polar orthorhombic (Pca21) HfO<sub>2</sub> with Ca on 3.12% of the cation sites and compensating vacancies on 1.56% of the O sites, (001) film at +2% biaxial strain, one quasi-random Hf31CaO63 cell, uniform polarization reversal with oxygen crossing the cation planes, through Pbcm by r²SCAN+rVV10 (remark: this method missed its lab check; real films switch at far lower fields) → ideal coercive field from the steepest point of the switching energy profile, forward 17.5 MV/cm, intrinsic switching field from the maximum slope of the energy path, backward 17.5 MV/cm
HfO<sub>2</sub> in the polar orthorhombic Pca2_1 phase, (101) film at 0% biaxial strain, uniform polarization reversal with oxygen crossing the cation planes, through Pbcm by DFT (LDA) (remark: the same calculation in r2SCAN+rVV10 missed its lab check; real films switch at far lower fields) → ideal coercive field from the steepest point of the switching energy profile, forward 18.6 MV/cm, intrinsic switching field from the maximum slope of the energy path, backward 18.6 MV/cm
polar orthorhombic (Pca21) ZrO2 with Ge on 6.25% of the cation sites, with the dopants filling adjacent cation planes in turn, normal to the polar phase's b axis, stress-free, Zr30Ge2O64 cell, uniform polarization reversal with oxygen crossing the cation planes, through Pbcm by r²SCAN+rVV10 (remark: this method missed its lab check; real films switch at far lower fields) → ideal coercive field from the steepest point of the switching energy profile, forward 16.9 MV/cm, intrinsic switching field from the maximum slope of the energy path, backward 17.2 MV/cm
wurtzite GaN alloyed with Li and Zr at 4.17% and 8.33% of the cation sites, respectively, stress-free, one quasi-random Ga42Zr4Li2N48 cell, uniform polarization reversal through the layered hexagonal structure by DFT (LDA) (remark: the same calculation in r2SCAN+rVV10 missed its lab check; real films switch at far lower fields) → ideal coercive field from the steepest point of the switching energy profile, forward 31.3 MV/cm, intrinsic switching field from the maximum slope of the energy path, backward 29.9 MV/cm